## amorphous In-Ga-Zn oxide (In:Ga:Zn = 3:1:2), Zn atom (bonded to 4 O; 3.86 Å from the defect) at an O vacancy holding one H (charge +1; as H on metal; the missing O was bonded to 4 In; nearest metals In at 2.0 Å, In at 2.3 Å, In at 2.4 Å, In at 2.4 Å and In at 3.4 Å)
r²SCAN results
remark: such values missed their lab check; a learned potential made the glass; the structure isn't a minimum in HSE06; includes a lasting rearrangement of the glass
⁶⁷Zn NMR quadrupolar coupling parameter C_Q: -26.3 MHz
electric field gradient asymmetry parameter: 0.38

## hydroxylated m-HfO₂(1̄11) slab with 2.3 singly coordinated and 2.3 bridge-bonded OH groups per nm² of surface, surface O atom (bonded to 3 Hf, and to Si of the adsorbate; 1.0 Å below the adsorbate-free surface's top heavy atom) beside reacted SiCl4 (split into Cl3Si (on Hf and O) and Cl (on Hf)), θ = 0.76 nm⁻²
r2SCAN+rVV10 results
remark: other products may be lower
minimum bond distance r_min(O–Hf): 2.30 Å
longest O-Hf bond distance: 2.39 Å
interatomic distance of the O-Si bond (substrate to adsorbate): 1.75 Å

## vacancy-compensated Ca-doped Pca2₁ HfO₂, Ca on 9.38% of cation sites and vacancies on 4.69% of O sites, fully relaxed, one Hf₂₉Ca₃O₆₁ special quasirandom structure (SQS), single-domain, x_1 along the long axis and x_3 along P, with P referenced to fluorite
HSE results
remark: not checked against measurements; the polar phase is strongly distorted; a more distorted form of the stress-free polar phase is lower
e33: -0.32 C/m²
e31: 0.23 C/m²
e32: -1.53 C/m²
e15: 0.23 C/m²
e24: 0.45 C/m²

## the gas-phase reaction Mo(CO)5(NCMe) → Mo(CO)4(NCMe) + CO, NCMe: acetonitrile
a collision-limit estimate on CCSD(T)//PBE0-D3(BJ) results
remark: not checked against measurements
upper limit of log10 k∞ (k∞ in s⁻¹) at 200 °C: 2.6
upper limit of log10 k∞ (k∞ in s⁻¹) at 300 °C: 5.4
upper limit of log10 k∞ (k∞ in s⁻¹) at 400 °C: 7.4

## W (110), bare, WCl5 adsorbed on a full inhibitor layer of aniline (bound by aniline → C6H6N* + ½ H2; 2.0 per nm²), supercell area of 1.48 nm²
transition-state theory on r2SCAN+rVV10 results
remark: not checked against measurements; the inhibitors move aside, over an unknown barrier; with estimated vibrations
Arrhenius activation energy of molecular desorption at 400 °C: 4.49 eV
log₁₀ of the Arrhenius prefactor for desorption of the intact molecule, in s⁻¹, at 400 °C: 17.6
lg(k_des/s⁻¹), molecular desorption, T = 250 °C: -25.7
lg(k_des/s⁻¹), molecular desorption, T = 400 °C: -16.0
lg(k_des/s⁻¹), molecular desorption, T = 550 °C: -9.9

## amorphous mixed oxide of indium, gallium and zinc in the atomic proportions 2:2:1, In atom (bonded to 5 O; 3.08 Å from the defect) at interstitial H (charge -1; as a hydroxyl; nearest metals Ga at 2.7 Å, Zn at 2.7 Å, In at 2.9 Å, In at 2.9 Å and In at 3.1 Å)
HSE06 on r2SCAN geometries results
remark: such values missed their lab check, which had only other elements; a learned potential made the glass; metals trap two of the electrons, and in HSE06 such forms are almost never as stable as charge +1
¹¹⁵In NMR quadrupolar coupling parameter C_Q: 155 MHz

## pristine Ru(0001) against a methylated amorphous SiO₂ model of SiOCH bearing 2.8 Si-CH₃ and 1.4 OH groups per nm², initial uptake of tricarbonyl(trimethylenemethane)ruthenium after the inhibitor benzaldehyde (100 Pa; a full layer wherever it stays), under 10 Pa of precursor
transition-state theory on rev-vdW-DF2//r2SCAN+rVV10 (no better than guessing on published processes) results
remark: this method missed its lab check on sticking probabilities; first steps on ideal surfaces, not a film's selectivity; one patch of a glass that a learned potential made; the slab may have a lower form; this approach missed its lab check on selectivity; uptake on Ru(0001) may be too high; uptake on SiOCH is rough
log10(R_Ru(0001)/R_SiOCH) for uptake at 150 °C: -7.8

## amorphous In-Ga-Zn oxide (In:Ga:Zn = 1:3:6), Ga atom (bonded to 4 O; 3.18 Å from the defect) at an O vacancy (charge 0; the missing O was bonded to 1 In, 2 Ga and 1 Zn; nearest metals Ga at 1.6 Å, Ga at 1.7 Å, Zn at 1.8 Å, In at 2.8 Å and Ga at 3.2 Å)
HSE06 on r2SCAN geometries results
remark: such values missed their lab check; a learned potential made the glass
C_Q(⁷¹Ga): 9.9 MHz

## the reaction Al(C2H5)3Cl* → Al(C2H5)3* + Cl* on Al-terminated Al3Ta(110)
optB88-vdW//rev-vdW-DF2 results
remark: the same calculation in rev-vdW-DF2 missed its lab check; the barrier may be too low, as DFT didn't follow the whole path
forward barrier Ea,fwd, referenced to the adsorbed reactant: 0.48 eV

## vacuum-separated Hf₀.₅Zr₀.₅O₂ (100) slab containing 6 cation planes and constructed from the non-centrosymmetric orthorhombic structure (space group Pca2_1), polar axis c, Hf and Zr in alternate planes, 1×2 cell, bare, doped with 1 Sr for Hf and 1 O vacancy per 51 Å² cell, dopants in the middle layers
one-shot HSE06 on r2SCAN+rVV10 orbitals and geometries results
remark: not checked against measurements; the k-mesh can miss a band edge
ionisation energy (face with the higher vacuum level before doping): 8.00 eV
ionisation energy (face with the lower vacuum level before doping): 8.42 eV
electron affinity (face with the higher vacuum level before doping): 2.93 eV
electron affinity (face with the lower vacuum level before doping): 3.35 eV
computed band gap (counting any surface states): 5.07 eV

## TiO₂:Er (rutile, 2 Er_Ti + 1 V_O in 16 f.u.), most stable of the configurations tested, unstressed P1 structure, axes as in ideal rutile with a ≤ b
GGA-PBEsol results
remark: not checked against measurements; the rutile cell can't hold a distortion that may lower it; the cell is polar, so this may be a frozen ferroelectric's response; undoped rutile TiO2 comes out much too soft; includes local shifts around the defects
ionic polarization P_ion (nominal charges): 12.6 μC/cm²

## LaNiSn (Pnma), r2SCAN structure, axes b < c < a
r2SCAN + Boltzmann transport with a constant mean free path results
remark: not checked against measurements
transverse Lorentz-force magnetoresistance Δρ/ρ (mean over three axes, B × MFP = 100 T nm): 2.3 %
transverse Lorentz-force magnetoresistance Δρ/ρ (mean over three axes, B × MFP = 1000 T nm): 57 %
orbital Δρ∥/ρ0 averaged over three axes at Bℓ = 100 T·nm: 1.4 %
orbital Δρ∥/ρ0 averaged over three axes at Bℓ = 1000 T·nm: 27 %

## isolated system of one neutral helium atom and one neutral iodine atom, lowest-lying electronic state obtained
scalar-relativistic r2SCAN results
ε_HOMO(R = 0.1 Å): -2.24 eV
ε_HOMO(R = 0.125 Å): -2.25 eV
ε_HOMO(R = 0.15 Å): -2.24 eV
ε_HOMO(R = 0.2 Å): -2.00 eV
ε_HOMO(R = 0.25 Å): -2.27 eV
ε_HOMO(R = 0.3 Å): -2.32 eV

## p-OSG (SiCOH) with 2 CH3 per 3 Si (cell composition Si₂₇C₁₈O₄₅H₅₄), one Ar atom, most stable location in one simulation box, center-to-nearest-atom distance in undisturbed glass: 2.88 Å, shortest contact: Ar···H 3.01 Å
PBE0-D3(BJ) on r2SCAN+rVV10 geometries results
remark: not checked against measurements; the glass is a bond-switching model
dissolution energy (referenced to the free gas, negative if favorable): -0.19 eV

## the gas-phase dissociative electron attachment e⁻ + SnF4(C2H4) → SnF3(C2H4) + F⁻
r2SCAN-D4//ωB97X-D3(BJ) results
remark: not checked against measurements
thermodynamic threshold energy at 0 K: 1.13 eV

## non-crystalline In-Zn oxide of metal composition In:Zn = 1:3, In atom (bonded to 5 O; 3.64 Å from the defect) at interstitial H (charge -1; as a hydroxyl; nearest metals In at 2.3 Å, Zn at 2.4 Å, Zn at 2.6 Å, In at 2.7 Å and Zn at 2.7 Å)
HSE06 on r2SCAN geometries results
remark: such values missed their lab check, which had only other elements; a learned potential made the glass; it may ionize in a larger cell; metals trap two of the electrons, and in HSE06 such forms are almost never as stable as charge +1
¹¹⁵In NMR quadrupolar coupling parameter C_Q: 188 MHz